Computed values

crystal, system, theory, remark, result
surface decomposition of SiBrCl3* to SiBrCl2* + Cl* on the Si termination of TaSi2(10-12), -, harmonic transition-state theory on rev-vdW-DF2, this method missed its lab check on barriers, "200 °C forward rate constant, log10(k/s⁻¹) 7.6; 300 °C forward rate constant, log10(k/s⁻¹) 8.4; 400 °C forward rate constant, log10(k/s⁻¹) 9.0; base-10 logarithm of the per-site reverse rate constant in s⁻¹ at 300 °C and unit coverages -1.9; log10 γ at 300 °C, γ = reaction probability per gas-surface collision -4.7"
surface decomposition of Ni(CH2CHCH2)2* to Ni(CH2CHCH2)(CH2CHCH)* + H* on the Si termination of NiSi2(111), -, harmonic transition-state theory on RPBE//rev-vdW-DF2, -, "200 °C forward rate constant, log10(k/s⁻¹) -0.3; 300 °C forward rate constant, log10(k/s⁻¹) 2.0; 400 °C forward rate constant, log10(k/s⁻¹) 3.7; base-10 logarithm of the per-site reverse rate constant in s⁻¹ at 300 °C and unit coverages 3.1; log10 γ at 300 °C, γ = reaction probability per gas-surface collision -3.3"
dissociation of adsorbed CH2CHCHCHCCH into CHCHCHCHCCH* and H* on Al-terminated θ-CuAl2(001), -, harmonic transition-state theory on RPBE//rev-vdW-DF2, -, "200 °C forward rate constant, log10(k/s⁻¹) 0.2; 300 °C forward rate constant, log10(k/s⁻¹) 2.5; 400 °C forward rate constant, log10(k/s⁻¹) 4.1; base-10 logarithm of the per-site reverse rate constant in s⁻¹ at 300 °C and unit coverages 1.1; log10 γ at 300 °C, γ = reaction probability per gas-surface collision -1.4"
the reaction MoF* + H* → Mo* + HF* on Si-terminated hexagonal MoSi2(10-11), -, harmonic transition-state theory on rev-vdW-DF2, "this method missed its lab check on barriers; the saddle is only one stage's, and another may be higher; DFT didn't follow the whole path", "log10 of the forward rate coefficient in s⁻¹ per surface site at 200 °C, for unit coverages of the reactants -8.7; log10 of the forward rate coefficient in s⁻¹ per surface site at 300 °C, for unit coverages of the reactants -4.6; log10 of the forward rate coefficient in s⁻¹ per surface site at 400 °C, for unit coverages of the reactants -1.8; base-10 logarithm of the per-site reverse rate constant in s⁻¹ at 300 °C and unit coverages 12.1"
the reaction SiH* → H* + Si* on Mo(321), -, harmonic transition-state theory on r²SCAN+rVV10//rev-vdW-DF2, the same calculation in rev-vdW-DF2 missed its lab check on barriers, "200 °C forward rate constant, log10(k/s⁻¹) 12.7; 300 °C forward rate constant, log10(k/s⁻¹) 12.8; 400 °C forward rate constant, log10(k/s⁻¹) 12.8; base-10 logarithm of the per-site reverse rate constant in s⁻¹ at 300 °C and unit coverages 6.4"
the reaction W(OH)* + H* → W* + H2O* on Si-terminated tetragonal WSi2(112), -, harmonic transition-state theory on r²SCAN+rVV10//rev-vdW-DF2, "the same calculation in rev-vdW-DF2 missed its lab check on barriers; the saddle is only one stage's, and another may be higher; DFT didn't follow the whole path", "log10 of the forward rate coefficient in s⁻¹ per surface site at 200 °C, for unit coverages of the reactants -14.6; log10 of the forward rate coefficient in s⁻¹ per surface site at 300 °C, for unit coverages of the reactants -9.9; log10 of the forward rate coefficient in s⁻¹ per surface site at 400 °C, for unit coverages of the reactants -6.5; base-10 logarithm of the per-site reverse rate constant in s⁻¹ at 300 °C and unit coverages 10.7"
the reaction SiFI2* → SiI2* + F* on Si-terminated CoSi2(111), -, harmonic transition-state theory on r²SCAN+rVV10//rev-vdW-DF2, the same calculation in rev-vdW-DF2 missed its lab check on barriers, "200 °C forward rate constant, log10(k/s⁻¹) 7.1; 300 °C forward rate constant, log10(k/s⁻¹) 8.1; 400 °C forward rate constant, log10(k/s⁻¹) 8.8; base-10 logarithm of the per-site reverse rate constant in s⁻¹ at 300 °C and unit coverages 9.0"
OSiO(a) → SiO(a) + O(a) on the Ru(10-15) facet, -, harmonic transition-state theory on optB88-vdW//rev-vdW-DF2, the same calculation in rev-vdW-DF2 missed its lab check on barriers, "200 °C forward rate constant, log10(k/s⁻¹) 1.2; 300 °C forward rate constant, log10(k/s⁻¹) 3.3; 400 °C forward rate constant, log10(k/s⁻¹) 4.8; base-10 logarithm of the per-site reverse rate constant in s⁻¹ at 300 °C and unit coverages 0.9"
SiClN(CH3)2(ads) → SiN(CH3)2(ads) + Cl(ads) on Si-terminated PtSi(011) (axes b < a < c), -, harmonic transition-state theory on optB88-vdW//rev-vdW-DF2, the same calculation in rev-vdW-DF2 missed its lab check on barriers, "200 °C forward rate constant, log10(k/s⁻¹) 6.2; 300 °C forward rate constant, log10(k/s⁻¹) 7.6; 400 °C forward rate constant, log10(k/s⁻¹) 8.5; base-10 logarithm of the per-site reverse rate constant in s⁻¹ at 300 °C and unit coverages 5.1"
chlorine transfer from adsorbed SiCl2N(C(CH3)(NCH3))(CH3) to the Ru/Si-terminated CsCl-type RuSi(110) surface leaving adsorbed SiClN(C(CH3)(NCH3))(CH3), -, harmonic transition-state theory on optB88-vdW//rev-vdW-DF2, the same calculation in rev-vdW-DF2 missed its lab check on barriers, "200 °C forward rate constant, log10(k/s⁻¹) 1.5; 300 °C forward rate constant, log10(k/s⁻¹) 3.3; 400 °C forward rate constant, log10(k/s⁻¹) 4.5; base-10 logarithm of the per-site reverse rate constant in s⁻¹ at 300 °C and unit coverages 5.7"
reaction Si2H6* + Cl* → SiH3SiH2* + HCl* on the Ni/Si-terminated NiSi(111) surface, -, harmonic transition-state theory on optB88-vdW//rev-vdW-DF2, the same calculation in rev-vdW-DF2 missed its lab check on barriers, "log10 of the forward rate coefficient in s⁻¹ per surface site at 200 °C, for unit coverages of the reactants 1.5; log10 of the forward rate coefficient in s⁻¹ per surface site at 300 °C, for unit coverages of the reactants 3.6; log10 of the forward rate coefficient in s⁻¹ per surface site at 400 °C, for unit coverages of the reactants 5.1; base-10 logarithm of the per-site reverse rate constant in s⁻¹ at 300 °C and unit coverages 5.7"
surface decomposition of NbF4* to NbF3* + F* on the Si termination of NbSi2(10-12), -, harmonic transition-state theory on rev-vdW-DF2, this method missed its lab check on barriers; the surface itself rearranges, "200 °C forward rate constant, log10(k/s⁻¹) 7.4; 300 °C forward rate constant, log10(k/s⁻¹) 8.2; 400 °C forward rate constant, log10(k/s⁻¹) 8.8; base-10 logarithm of the per-site reverse rate constant in s⁻¹ at 300 °C and unit coverages 6.6"
"surface reaction CH3CHCH_ads → CH3CCH_ads + H_ads on NiAl(110), Al/Ni termination", -, harmonic transition-state theory on r²SCAN+rVV10//rev-vdW-DF2, the same calculation in rev-vdW-DF2 missed its lab check on barriers, "200 °C forward rate constant, log10(k/s⁻¹) 7.2; 300 °C forward rate constant, log10(k/s⁻¹) 8.2; 400 °C forward rate constant, log10(k/s⁻¹) 8.9; base-10 logarithm of the per-site reverse rate constant in s⁻¹ at 300 °C and unit coverages 3.4"
the reaction CH3O* → CH3* + O* on Al-terminated γ-TiAl(110), -, harmonic transition-state theory on r²SCAN+rVV10//rev-vdW-DF2, the same calculation in rev-vdW-DF2 missed its lab check on barriers; the energy of spin polarization is rev-vdW-DF2's; the program warned about an electronic state; the slab's lower magnetic state isn't used, "200 °C forward rate constant, log10(k/s⁻¹) 1.6; 300 °C forward rate constant, log10(k/s⁻¹) 3.8; 400 °C forward rate constant, log10(k/s⁻¹) 5.3"
"surface reaction CH3CH2CH2_ads → CH3CHCH2_ads + H_ads on CoSi(100), Co/Si termination", -, harmonic transition-state theory on r²SCAN+rVV10//rev-vdW-DF2, the same calculation in rev-vdW-DF2 missed its lab check on barriers; the slab's lower magnetic state isn't used, "200 °C forward rate constant, log10(k/s⁻¹) 5.8; 300 °C forward rate constant, log10(k/s⁻¹) 7.1; 400 °C forward rate constant, log10(k/s⁻¹) 8.1; base-10 logarithm of the per-site reverse rate constant in s⁻¹ at 300 °C and unit coverages 7.9"
"transfer of an acetylacetonate ligand from Ir(acac)(CO)* to the Ir(111) surface, leaving Ir(CO)*", acac: acetylacetonate, harmonic transition-state theory on RPBE//rev-vdW-DF2, the saddle has no imaginary mode on a rigid slab, "200 °C forward rate constant, log10(k/s⁻¹) -0.5; 300 °C forward rate constant, log10(k/s⁻¹) 1.7; 400 °C forward rate constant, log10(k/s⁻¹) 3.3; base-10 logarithm of the per-site reverse rate constant in s⁻¹ at 300 °C and unit coverages 9.8"
the reaction SiBrCl3* → SiCl3* + Br* on Si/Ti-terminated C54-TiSi2(131) (axes a < b < c), -, harmonic transition-state theory on r²SCAN+rVV10//rev-vdW-DF2, the same calculation in rev-vdW-DF2 missed its lab check on barriers; no saddle was found on the path, "200 °C forward rate constant, log10(k/s⁻¹) 12.9; 300 °C forward rate constant, log10(k/s⁻¹) 13.0; 400 °C forward rate constant, log10(k/s⁻¹) 13.1; base-10 logarithm of the per-site reverse rate constant in s⁻¹ at 300 °C and unit coverages -8.7; log10 γ at 300 °C, γ = reaction probability per gas-surface collision 0.0"
elementary step SiCl3CH2CHCH2* → CH2CHCH2* + SiCl3* on Si-terminated RhSi(011) in the MnP structure (b < a < c setting), -, harmonic transition-state theory on r²SCAN+rVV10//rev-vdW-DF2, the same calculation in rev-vdW-DF2 missed its lab check on barriers, "200 °C forward rate constant, log10(k/s⁻¹) -2.2; 300 °C forward rate constant, log10(k/s⁻¹) 0.6; 400 °C forward rate constant, log10(k/s⁻¹) 2.7; base-10 logarithm of the per-site reverse rate constant in s⁻¹ at 300 °C and unit coverages -7.6; log10 γ at 300 °C, γ = reaction probability per gas-surface collision -8.0"
dissociation of Al(N(CH3)2)Br2* into Al(N(CH3)2)Br* and Br* on Al-terminated Al3Ti(110), -, harmonic transition-state theory on r²SCAN+rVV10//rev-vdW-DF2, the same calculation in rev-vdW-DF2 missed its lab check on barriers, "200 °C forward rate constant, log10(k/s⁻¹) 10.6; 300 °C forward rate constant, log10(k/s⁻¹) 11.0; 400 °C forward rate constant, log10(k/s⁻¹) 11.2; base-10 logarithm of the per-site reverse rate constant in s⁻¹ at 300 °C and unit coverages 11.7; log10 γ at 300 °C, γ = reaction probability per gas-surface collision 0.0"
reaction Co(EtCp)* + O* → Co* + cyclo[C(CH2CH3)(O)CHCHCHCH]* on Co(0001), -, harmonic transition-state theory on r²SCAN+rVV10//rev-vdW-DF2, "the same calculation in rev-vdW-DF2 missed its lab check on barriers; its magnetic state may differ from rev-vdW-DF2's; a lower path, on which other bonds change too, may exist", "log10 of the forward rate coefficient in s⁻¹ per surface site at 200 °C, for unit coverages of the reactants -9.2; log10 of the forward rate coefficient in s⁻¹ per surface site at 300 °C, for unit coverages of the reactants -5.4; log10 of the forward rate coefficient in s⁻¹ per surface site at 400 °C, for unit coverages of the reactants -2.8; base-10 logarithm of the per-site reverse rate constant in s⁻¹ at 300 °C and unit coverages 2.6"
the reaction Hdmap* → dmap* + H* on Cu(111), "Hdmap: 1-dimethylamino-2-propanol, dmap: 1-dimethylamino-2-propoxide", harmonic transition-state theory on r²SCAN+rVV10//rev-vdW-DF2, the same calculation in rev-vdW-DF2 missed its lab check on barriers, "200 °C forward rate constant, log10(k/s⁻¹) 4.5; 300 °C forward rate constant, log10(k/s⁻¹) 5.9; 400 °C forward rate constant, log10(k/s⁻¹) 6.8; base-10 logarithm of the per-site reverse rate constant in s⁻¹ at 300 °C and unit coverages 0.7; log10 γ at 300 °C, γ = reaction probability per gas-surface collision -2.5"
conversion of surface-bound RhF5 and AlH3F into surface-bound RhHF5 and AlH2F on Rh(111), -, harmonic transition-state theory on optB88-vdW//rev-vdW-DF2, "the same calculation in rev-vdW-DF2 missed its lab check on barriers; a much lower path may exist; only an estimate, as no saddle converged; further bonds break past the saddle", "log10 of the forward rate coefficient in s⁻¹ per surface site at 200 °C, for unit coverages of the reactants -8.5; log10 of the forward rate coefficient in s⁻¹ per surface site at 300 °C, for unit coverages of the reactants -4.7; log10 of the forward rate coefficient in s⁻¹ per surface site at 400 °C, for unit coverages of the reactants -2.1"
reaction Al(CH2CHCH2)(N(CH3)2)2* → Al(N(CH3)2)2* + CH2CHCH2* on Al/Rh-terminated RhAl(110), -, harmonic transition-state theory on r²SCAN+rVV10//rev-vdW-DF2, the same calculation in rev-vdW-DF2 missed its lab check on barriers, "200 °C forward rate constant, log10(k/s⁻¹) 7.4; 300 °C forward rate constant, log10(k/s⁻¹) 8.5; 400 °C forward rate constant, log10(k/s⁻¹) 9.2; base-10 logarithm of the per-site reverse rate constant in s⁻¹ at 300 °C and unit coverages 3.9; log10 γ at 300 °C, γ = reaction probability per gas-surface collision 0.0"
reaction Ru(cyclo[C(CHCH3)CHCHCHCH])(EtCp)* → Ru(EtCp)* + cyclo[C(CHCH3)CHCHCHCH]* on Al-terminated RuAl(100), -, harmonic transition-state theory on optB88-vdW//rev-vdW-DF2, the same calculation in rev-vdW-DF2 missed its lab check on barriers; a bond is so stretched that an adsorbate may be little more than its pieces, "200 °C forward rate constant, log10(k/s⁻¹) 11.7; 300 °C forward rate constant, log10(k/s⁻¹) 11.9; 400 °C forward rate constant, log10(k/s⁻¹) 12.0"